Calculated properties

At the r²SCAN level, tetragonal Ca2Pd4SnGeSi2 [P4mm] (1 + 1 superlattice) shows a calculated band gap E_g of 0.00 eV.

According to MS0, cubic Cr3Co [Pm-3n] has a calculated band gap E_g of 0.00 eV.

According to r²SCAN, cubic PdAl2 [Fm-3m] has a calculated band gap E_g of 0.00 eV.

According to HSE, MnRhZn2 [P4/mmm] has a calculated band gap E_g of 0.00 eV.